{"compound": "rutile-phase TiO2 containing 1 In and 1 Ta in place of Ti atoms per 16 formula units", "system": "minimum-energy configuration among those examined, no residual stress, sp. gr. Cm, rutile parent-cell axes (a ≤ b)", "method": "PBEsol", "remark": "the same calculation in PBEsol on the r2SCAN+rVV10 structure missed its lab check; the rutile cell can't hold a distortion that may lower it", "high-frequency dielectric constant along a": 6.86, "ion-clamped dielectric constant along b": 6.86, "optical permittivity ε∞ along c": 8.05}
{"compound": "anatase-phase TiO2 with 1 Ti replaced by Dy and 1 O replaced by F in a cell of 16 formula units", "system": "minimum-energy configuration among those sampled, fully optimized, Pm symmetry, axes as in undistorted anatase, ordered a ≤ b", "method": "PBEsol", "remark": "the same calculation in PBEsol on the r2SCAN+rVV10 structure missed its lab check; functionals give different space groups", "high-frequency dielectric constant along a": 6.29, "ion-clamped dielectric constant along b": 6.47, "optical permittivity ε∞ along c": 5.93}
{"compound": "a (111) superlattice of rock-salt MgO and CaO", "system": "2 and 2 cation planes in turn, stress-free, space group R-3m, pseudocubic axes a ≤ b ≤ c", "method": "LDA", "remark": "the same calculation in PBEsol on the r2SCAN+rVV10 structure missed its lab check", "high-frequency dielectric constant along a": 3.64, "ion-clamped dielectric constant along b": 3.64, "optical permittivity ε∞ along c": 3.64}
{"compound": "perovskite (BaTiO3)_8 cell with 1 O missing and Mg occupying 1 of the Ti positions", "system": "most stable configuration found, fully relaxed, monoclinic Cm, pseudocubic a ≤ b ≤ c", "method": "LDA", "remark": "the same calculation in PBEsol on the r2SCAN+rVV10 structure missed its lab check", "high-frequency dielectric constant along a": 5.91, "ion-clamped dielectric constant along b": 5.91, "optical permittivity ε∞ along c": 5.69}
{"compound": "perovskite (BaTiO3)_8 cell with 1 O missing and Na occupying 2 of the Ba positions", "system": "min-energy config. found, stress = 0, SG Pm, axes apc ≤ bpc ≤ cpc", "method": "LDA", "remark": "the same calculation in PBEsol on the r2SCAN+rVV10 structure missed its lab check", "high-frequency dielectric constant along a": 6.30, "ion-clamped dielectric constant along b": 5.78, "optical permittivity ε∞ along c": 5.85}
{"compound": "(K, Ta) co-doped Ruddlesden-Popper Sr4Ti3O10 (2 K on Sr sites and 2 Ta on Ti sites per 2 formula units)", "system": "most stable configuration found, zero-stress relaxation, SG C2, axes a ≤ b as in the ideal Ruddlesden-Popper cell", "method": "LDA", "remark": "the same calculation in PBEsol on the r2SCAN+rVV10 structure missed its lab check; the Ruddlesden-Popper cell can't hold tilts that may lower it", "high-frequency dielectric constant along a": 5.26, "ion-clamped dielectric constant along b": 5.26, "optical permittivity ε∞ along c": 4.84}
{"compound": "rutile TiO2 with 1 Ga for Ti and 1 P for Ti in 16 formula units", "system": "lowest arrangement found, stress-free, space group P1, the ideal rutile cell's axes a ≤ b", "method": "LDA", "remark": "the same calculation in PBEsol on the r2SCAN+rVV10 structure missed its lab check; the rutile cell can't hold a distortion that may lower it", "high-frequency dielectric constant along a": 6.49, "ion-clamped dielectric constant along b": 6.54, "optical permittivity ε∞ along c": 7.80}
{"compound": "perovskite KNbO3", "system": "(110) film at 0% biaxial strain, space group R3m, pseudocubic axes a ≤ b", "method": "PBEsol", "remark": "the same calculation in PBEsol on the r2SCAN+rVV10 structure missed its lab check; one mode may be slightly unstable", "high-frequency dielectric constant along a": 5.51, "ion-clamped dielectric constant along b": 5.51, "optical permittivity ε∞ along c": 5.52}
{"compound": "perovskite SrZrO3:Y,Ta (1 Y_Zr + 1 Ta_Zr per 8 f.u.)", "system": "lowest-energy configuration found, zero stress, space group P-1, pseudocubic axes with a ≤ b ≤ c", "method": "LDA", "remark": "the same calculation in PBEsol on the r2SCAN+rVV10 structure missed its lab check", "high-frequency dielectric constant along a": 4.60, "ion-clamped dielectric constant along b": 4.63, "optical permittivity ε∞ along c": 4.64}
{"compound": "La/Sc co-substituted Sr4Ti3O10 (Ruddlesden-Popper phase, 2 La replacing Sr and 2 Sc replacing Ti in 2 f.u.)", "system": "most stable configuration found, zero-stress relaxation, SG P1, axes a ≤ b as in the ideal Ruddlesden-Popper cell", "method": "LDA", "remark": "the same calculation in PBEsol on the r2SCAN+rVV10 structure missed its lab check; the Ruddlesden-Popper cell can't hold tilts that may lower it", "high-frequency dielectric constant along a": 5.30, "ion-clamped dielectric constant along b": 5.31, "optical permittivity ε∞ along c": 5.18}
{"compound": "Ruddlesden-Popper phase Ba5Hf4O13", "system": "stress-free, space group Ccce, the ideal Ruddlesden-Popper cell's axes a ≤ b", "method": "LDA", "remark": "the same calculation in PBEsol on the r2SCAN+rVV10 structure missed its lab check; its symmetry isn't settled", "high-frequency dielectric constant along a": 4.62, "ion-clamped dielectric constant along b": 4.62, "optical permittivity ε∞ along c": 4.67}
{"compound": "anatase TiO2 with 1 Sb for Ti and 1 N for O in 16 formula units", "system": "lowest arrangement found, stress-free, space group Pm, the ideal anatase cell's axes a ≤ b", "method": "PBEsol on r²SCAN+rVV10 geometries", "remark": "this method missed its lab check", "high-frequency dielectric constant along a": 6.63, "ion-clamped dielectric constant along b": 6.78, "optical permittivity ε∞ along c": 6.27}